Q: What does r2SCAN+rVV10 with HSE06 band edges give for S on the W site (S_W) in tungstenite (tungsten disulphide) [P6_3/mmc]?
A: The zero-phonon line for hole capture in charge state -1 is 0.86 eV, the reorganisation energy λ for hole capture by a centre of charge -1 is 0.02 eV, the peak emission energy Eem for hole capture at charge -1 (if radiative) is 0.84 eV and the FWHM at room temperature of the luminescence from hole capture by a centre of charge -1 is 0.08 eV.

Q: What does r2SCAN+rVV10 with HSE06 band edges give for Al on Mg's site in Mg(NH3)2Cl2 [C2/m] (in equilibrium with the phases into which the crystal would decompose) (remark: The perfect crystal gains by a distortion that a defect or a carrier set off in another calculation, so it is probably unstable at 0 K, and these numbers are for the undistorted form)?
A: The ΔHf (EF = E_VBM + Eg/2) is 0.74 eV.

Q: What does r2SCAN+rVV10 with HSE06 band edges give for interstitial K in KLaTe2 [R-3m] (in the growth that favours it most)?
A: The ΔHf (EF = E_VBM + Eg/2) is 0.50 eV.

Task: estimate the r2SCAN+rVV10 result for the (111) surface of LaBi [Fm-3m] (ending in half a plane of Bi over La).
Answer: work function φ 4.66 eV